Simulation summary

Calculations on B2NP (R3m) with DFT (PBEsol) (remark: without LO-TO splitting) yield a highest zone-center phonon of 1071 cm-1.
Calculations on Ti3RhNi2 (P4/mmm) with HSE12s (remark: doubtful: the k-mesh, or the interpolation on it, may be too coarse) yield a lowest optical phonon at the zone centre (negative if imaginary) of 67.40 cm⁻¹.